α-cristobalite SiO₂(101) surface with 4.9 single silanol groups per nm², band of the O-H stretch of OH bonded to Ru and Si (one mode per cell) at the reacting site before the step O-Ru(C5H5)* + H2O + H2O → O-Ru(OH)* + CpH + H2O (earlier: RuCp2 binds at O-H and loses Cp as CpH), computational cell 1.6 nm² in area / GGA-PBEsol (remark: such values missed their lab check in r2SCAN+rVV10) / harmonic frequency ω: 3694 cm⁻¹